First-principles data

According to r²SCAN ΔSCF on r²SCAN+rVV10 geometries, an O atom (in HO3; bonded to O, and to Ge of the surface) of reacted O3 (turned into HO3 (with H from the slab, on Ge)) on hydrogen-passivated Ge(100)-2×1 surface with a single H on every dimer atom (adsorption density 0.78 nm⁻²) (remark: not checked against measurements; other products may be lower; less sure, as electrons probably drifted into a level that the hole pulls down) has a core-level O 1s binding-energy shift (relative to O bonded to O in gaseous O3) of -5.24 eV and a final-state (screening) part of the O 1s shift (relative to O bonded to O in gaseous O3) of -3.26 eV. At the r²SCAN+rVV10 level, an N atom (in C2H6N; bonded to 2 C, and to 2 Mo of the surface) of reacted W(NtBu)2(NMe2)2 (split into C10H24N3W (on Mo) and C2H6N (on Mo)) on pristine Mo(110) (adsorption density 0.65 nm⁻²) (remark: other products may be lower) shows a bond length N-C of 1.47 Å, a shortest bond length N-Mo (to the surface) of 2.20 Å, a longest bond length N-Mo (to the surface) of 2.21 Å and a height above the adsorbate-free surface's top heavy atom of 1.8 Å. At the r²SCAN-D4//ωB97X-D3(BJ) level, the gas-phase oxidative addition of H2 to Mo(CH2CHCHCH2)2 to form MoH2(CH2CHCHCH2)2 (remark: the same calculation in ωB97M-V missed its lab check on transition metals' reaction enthalpies) shows a reaction enthalpy at 298 K of -110.1 kJ/mol. According to PBEsol, the band of the N-C stretch of CH3 bonded to N (mixed with the N-C stretch of CH2 bonded to C and N; C-C stretch of CH3 bonded to C; the highest in wavenumber of 3 such; one mode per cell) at the reacting site after the step N-H* + Hf(NEtMe)4 → N-Hf(NEtMe)3* + HNEtMe on β-Si3N4(0001) functionalized with NH2 at 6.0/nm² and NH at 6.0/nm² (slab model with a cell area of 1.5 nm²) (remark: the product may have lower forms) has a mean length of the stretching bonds of 1.446 Å. At the PBEsol level, tantalum substituted for silicon at the Σ11 (113)[1-10] symmetrical tilt grain boundary in fluorite-structured NiSi2 (one solute per 0.72 nm² of boundary area) (remark: not checked against measurements) shows a segregation energy from its most stable form, off the lattice sites beside an empty Si site, in bulk NiSi2 (negative if bound) (most stable site) of -1.53 eV. At the r²SCAN on HSE06 geometries level, magnesium incorporated on the aluminum sublattice adjacent to calcium incorporated on the aluminum sublattice (MgAl–CaAl) in wurtzite AlN (charge 0, spin 1, about Cs symmetry, nucleus: N with 4 Al at 1.86 to 1.90 Å, 2.79 Å from the atom with the most spin, mean of 2 alike) (remark: the ground state is unsure; in a test radical the isotropic part was over 25% off the all-electron value) shows an isotropic ¹⁴N hyperfine coupling a of 2.32 MHz and an axial ¹⁴N hyperfine coupling b (A∥ = a + 2b) of 1.88 MHz. At the rev-vdW-DF2 level, AlI3 adsorbed on Al-terminated θ-CuAl2(001) precovered with 1.1 iPr-amd per nm² (1.83 nm² cell, iPr-amd: N,N'-diisopropylacetamidinate) (remark: the surface itself rearranges) shows a shortest bond from adsorbate Al to surface Al of 2.58 Å, a shortest bond from adsorbate I to surface Al of 2.95 Å and a longest Al-I bond length within the adsorbate of 2.71 Å. According to HSE06 on r²SCAN geometries, an O atom (bonded to 1 In and 2 Zn; 1.46 Å from the defect) at interstitial H (charge -1; as a hydroxyl; nearest metals Ga at 2.3 Å, Zn at 2.5 Å, In at 2.6 Å, In at 2.8 Å and Zn at 2.8 Å) in amorphous multicomponent oxide with In, Ga and Zn cations in a mole ratio of 3:1:2 (remark: such values missed their lab check; a learned potential made the glass; it may ionize in a larger cell; metals trap two of the electrons, and in HSE06 such forms are almost never as stable as charge +1) has a quadrupole coupling C_Q of ¹⁷O of 3.02 MHz. At the PBEsol on r²SCAN geometries level, one impact of a neutral 15 eV Ar atom on reconstructed amorphous Al2O3 with F (normal incidence, aimed 0.1 Å from the highest atom (F), path passing 0.07 Å from F 1.3 Å above the top and 0.98 Å from Al at the top, slab at 0 K) (remark: not checked against measurements; one trajectory, not a mean; a learned potential made the glass) shows a lasting energy change (of the relaxed slab and whatever left it, at rest, over the untouched slab and the free projectile) of 1.26 eV. At the LAK on r²SCAN geometries level, AlN (P63mc) with Ge on 2.78% of the Al sites (1.3×10²¹ cm⁻³) (periodic array of neutral dopants, at the undoped r2SCAN lattice, no spin-orbit coupling) (remark: not checked against measurements) shows a calculated mean energy of the majority-spin Ge s level in the gap (above the valence band edge) of 3.96 eV, a calculated bottom of the majority-spin Ge s level in the gap (above the valence band edge) of 3.79 eV, a calculated top of the majority-spin Ge s level in the gap (above the valence band edge) of 4.03 eV, a filling of the majority-spin Ge s level in the gap of 100 % and a share on Ge of the majority-spin Ge s level in the gap of 35 %. According to ωB97X-D3(BJ), TS(GeH4 + SiH2Cl2 → GeH3SiHCl2 + H2, gas-phase silylation) (via the spin-singlet route) has a Ge-H distance (breaking bond) of 1.85 Å, a Ge-H Mayer bond order (breaking bond) of 0.27, a H-Si distance (breaking bond) of 1.64 Å, a H-Si Mayer bond order (breaking bond) of 0.55, a Ge-Si distance (forming bond) of 2.66 Å and a Ge-Si Mayer bond order (forming bond) of 0.53. According to rev-vdW-DF2, solid La(thd)3(bipy) (molecular solid, P-1, 2 f.u. per primitive cell, assumed isostructural with the dysprosium analogue) (remark: this method missed its lab check on differences between like compounds; this functional's sublimation energies depend on the pseudopotentials) has a static sublimation energy (no vibrations) of 216.4 kJ/mol, a sublimation enthalpy at 298 K of 212.1 kJ/mol, an energy to separate the crystal into unrelaxed molecules of 234.3 kJ/mol and an energy change of a free molecule on relaxing from its shape in the crystal of -17.9 kJ/mol. At the HSE06 on r²SCAN geometries level, a Ga atom (bonded to 4 O; 3.70 Å from the defect) at an O vacancy (charge +2; the missing O was bonded to 3 Ga; nearest metals Ga at 2.4 Å, Ga at 2.7 Å, Ga at 2.9 Å, Ga at 3.3 Å and Ga at 3.5 Å) in amorphous In-Ga-Zn oxide (In:Ga:Zn = 1:4:1) (remark: such values missed their lab check; a learned potential made the glass; the sign means little, as η is near 1) shows a quadrupole coupling C_Q of ⁷¹Ga of -15.6 MHz. At the HSE06 level, O interstitial near the amorphous ZrO2/amorphous Al2O3 interface (distance to interface 2 = 3.2 Å, in a-ZrO2, CN(O) = 2 at q = +2, CN(Zr) = 3 at q = -2) (remark: one site in one model; its depth differs with its charge; this method missed its lab check) shows an effective correlation energy U (charge +1) of 0.11 eV. At the PBEsol on r²SCAN geometries level, vacancy-assisted silver migration in RhAl [Pm-3m] (replacing aluminum, with an aluminum-site vacancy as its partner) (remark: not checked against measurements) shows a solute-vacancy binding energy (positive if they attract) of -0.13 eV. At the r²SCAN-D4/SMD//B3LYP-D4 level, the B-O hydrolysis step in the dissolution of borosilicate glass by liquid water (cluster model B(OH)2-OSi(OH)3) (neat H₂O, associative path, 2 added explicit H₂O) (remark: this method missed its lab check) shows a Gibbs energy of the product complex relative to the separated reactants (25 °C) of 3.6 kJ/mol. According to PBEsol, migration of the carbon interstitial in Au [Fm-3m] (path: the lowest for long-range travel) (remark: this method missed its lab check) has a migration barrier at a hydrostatic volume change of -1.5% of 0.514 eV, a migration barrier at a hydrostatic volume change of +1.5% of 0.532 eV, a migration barrier at -2% biaxial strain in the (111) plane in the most favourable orientation of 0.458 eV, a migration barrier at +2% biaxial strain in the (111) plane in the most favourable orientation of 0.404 eV, a migration barrier at -1% strain under uniaxial stress along [100] in the most favourable orientation of 0.518 eV and a migration barrier at +1% strain under uniaxial stress along [100] in the most favourable orientation of 0.522 eV. At the optB86b-vdW level, an antiparallel bilayer of H-WTe2 on ZrS2 in AbC AcA stacking (sites lettered from the bottom, anions in capitals, strained to a common lattice) (remark: not checked against measurements; rough, as the gap is nearly or fully closed) shows an electrostatic potential step (vacuum above minus below) of 558.2 mV, an interlayer shear mode of rigid layers of 19.1 cm-1 and an interlayer breathing mode of rigid layers of 34.7 cm-1. According to LAK on r²SCAN geometries, an O atom (bonded to 3 Zn at 1.83 to 1.97 Å) in amorphous Ga-Zn oxide (Ga:Zn = 1:2) (defect-free, quenched sample 4) (remark: such values missed their lab check; a learned potential made the glass) has a quadrupole coupling C_Q of ¹⁷O of 4.84 MHz. At the RPBE on r²SCAN+rVV10 geometries level, a short-circuited Pt(001)/BaTiO3(001)/Pt(001) capacitor with a tetragonal P4mm film (17 cation planes, TiO2 termination, platinum (fcc) strained to fit the film, abrupt single-domain model, aluminum replacing every outermost cation at the top interface, polarization pointing to the top) (remark: not checked against measurements; carriers spilled into the film in r2SCAN+rVV10, so barriers and fields reflect a pinned band edge, not the interface; carriers spilled into the film in r2SCAN+rVV10, so barriers and fields reflect a pinned band edge, not the interface in the reference capacitor) shows a shift of the top interface's electron barrier from the stoichiometric interface's of 0.04 eV. According to rev-vdW-DF2 with HSE06 band edges, vanadium incorporated on the aluminum sublattice in ordered Ga0.5Al0.5Sb [P-4m2] (chemically ordered alloy, elemental reservoirs (Δμ_i = 0 for all species)) (remark: not checked against measurements) has a formation energy with Fermi level in mid gap of 1.75 eV and a most stable charge with Fermi level in mid gap of 0.00 e. According to HSE06 ΔSCF, a Ga atom (bonded to 4 O at 1.85 to 1.93 Å; 2.4 Å from the defect's centre; 1.2 Å into the amorphous In3GaZn2O8 from the interface) at an O vacancy (charge 0; 0.6 Å into the amorphous In3GaZn2O8 from the interface) in a stack of amorphous Al2O3/amorphous In3GaZn2O8 heterostructure (remark: atoms' shifts narrowly missed their lab check; one small model of the interface) has a core-level Ga 2p binding-energy shift (relative to the same atom without the defect) of 0.05 eV. At the LAK on r²SCAN geometries level, a Zn atom (bonded to 4 O at 1.88 to 2.08 Å) in amorphous multicomponent oxide with In, Ga and Zn cations in a mole ratio of 2:3:1 (non-defective cell, melt-quench realization 8) (remark: such values missed their lab check; a learned potential made the glass) shows a quadrupole coupling C_Q of ⁶⁷Zn of 23.6 MHz. According to r2SCAN, an ordered alloy with scandium at a site fraction x = 1/8 on the titanium sublattice of TiN [Fm-3m] (neutral Ti7ScN8 cell of symmetry Fm-3m, in tension along [100], other stresses relaxed) has a transverse strain (perpendicular to the load and to [010], at 15% tensile strain) of -2.1 %, a transverse strain (perpendicular to the load and to [010], at 17.5% tensile strain) of -2.4 % and a transverse strain (perpendicular to the load and to [010], at 20% tensile strain) of -2.7 %. At the PBEsol level, a (100) superlattice of anatase TiO2 and GeO2 (2 and 2 cation planes in turn, stress-free) (remark: not checked against measurements) shows an energy relative to 0.5 anatase TiO2 + 0.5 rutile GeO2 of 134.4 meV per formula unit. According to HSE06, lead incorporated on the aluminum sublattice (PbAl) in ordered In0.5Al0.5P [P-4m2] (remark: this method missed its lab check on levels) has a zero phonon line (hole capture at charge 0) of 1.46 eV, a relaxation energy (hole capture at charge 0) of 0.27 eV, a mean phonon energy (hole capture at charge 0) of 36 meV, a lower bound on the Huang Rhys factor (hole capture at charge 0) of 7.6, a classical barrier to nonradiative capture (hole capture at charge 0) of 1.29 eV and an emission peak if radiative (hole capture at charge 0) of 1.18 eV. At the r²SCAN ΔSCF level, an O atom (neighbours Zn at 1.90 Å (which has 4 O), In at 2.08 Å (5 O), In at 2.10 Å (6 O)) in amorphous multicomponent oxide with In, Ga and Zn cations in a mole ratio of 3:2:1 (non-defective cell, melt-quench realization 6) (remark: not checked against measurements; a learned potential made the glass) shows a core-level O 1s binding-energy shift (relative to its element's mean in the defect-free film) of -0.89 eV. At the PBEsol on rescaled r²SCAN geometries level, a substrate-free layer, 3.08 nm thick, parallel to the (111) plane of Rh [Fm-3m] (14 atomic planes, ordered array of 8 H adatoms per nm² on the upper surface) (remark: not checked against measurements) shows an adsorption energy per H atom (against ½ H2, negative if bound, without zero-point energy) of -0.71 eV. At the r2SCAN level, vacancy-assisted lanthanum migration in IrAl [Pm-3m] (replacing iridium, with an iridium-site vacancy as its partner) shows a Bader charge of La (at the transition state) of 1.19 e, a magnetic moment of La (at the transition state) of 0 μB, a relaxation volume (at the transition state) of 22.2 Å³, a shortest La-Ir distance (at the transition state) of 2.41 Å and a shortest La-Al distance (at the transition state) of 2.90 Å. According to rev-vdW-DF2, the reaction Ni(CH2CHCH2)(Cp)* → Ni(CH2CHCH2)* + (Cp)* on Ni/Si-terminated NiSi(111) precovered with 1.9 (Cp) per nm² (periodic surface cell of 1.54 square nanometres) (remark: a lower path may have been missed) has a Ni-C distance in the transition state (breaking bond) of 3.46 Å, a magnitude of the transition state's imaginary frequency (rigid slab) of 33 cm-1, a net Bader charge on the adsorbate in the transition state of -1.19 e and a zero-point correction to the forward barrier of -0.10 eV. At the G0W0@ωB97X-D3(BJ)//ωB97X-D3(BJ) level, gaseous Hf(MeCp) (name: (methylcyclopentadienyl)hafnium) (remark: not checked against measurements) shows a binding energy of occupied level 13 (counted from the highest, with levels of like energy grouped) of 17.9 eV, a binding energy of occupied level 14 (counted from the highest, with levels of like energy grouped) of 18.3 eV, a binding energy of occupied level 15 (counted from the highest, with levels of like energy grouped) of 21.6 eV, a binding energy of occupied level 16 (counted from the highest, with levels of like energy grouped) of 22.7 eV, a binding energy of occupied level 17 (counted from the highest, with levels of like energy grouped) of 24.1 eV and a binding energy of occupied level 18 (counted from the highest, with levels of like energy grouped) of 27.2 eV. At the r²SCAN+rVV10 level, a shorted capacitor of wurtzite AlN (0001) between Ru(0001) electrodes (8 cation planes thick, hcp Ru strained to fit the film, abrupt single-domain model, with 1/3 H added for each outermost cation at its top interface, polarized away from the top interface, planes counted from the interface that the polarization points away from) (remark: not checked against measurements) shows a density of states at the Fermi level in cation plane 7 of 0.0036 per eV per cation and a density of states at the Fermi level in cation plane 8 of 0.012 per eV per cation.